Calculated properties

When V_F in lithium hexafluorotantalate (R-3) (Δμ at the growth limit of lowest defect ΔH_f) is calculated with r2SCAN with HSE06 band edges, the formation energy (E_F = E_g/2) is -0.59 eV. When Ag_Bi in Ag₂BiSbSe₄ (Imma) (Δμ at the growth limit of lowest defect ΔH_f) is calculated with r2SCAN with HSE06 band edges (remark: further charges may be stable), the formation energy (E_F = E_g/2) is -0.55 eV. When F_Se in Mg₄SSe₂Te (P-4m2) (Δμ at the growth limit of lowest defect ΔH_f) is calculated with r2SCAN+rVV10 with HSE06 band edges (remark: further charges may be stable), the formation energy (E_F = E_g/2) is 1.42 eV. When W vacancy in YWB4 (Pbam) (in the growth that favours it most) is calculated with r2SCAN with HSE06 band edges (remark: further charges may be stable), the formation energy (E_F = E_g/2) is 3.43 eV.